Computed values

- tetragonal Nb2TaTiGe2 [P4mm, #99]: hybrid DFT (HSE06) atomic volume 16.8 Å^3/atom
- rhombohedral MoCl3 [R-3c, #167]: DFT (PBEsol) (remark: not the ground state; doubtful: two programs disagree under PBEsol) net magnetization 0.75 μB/atom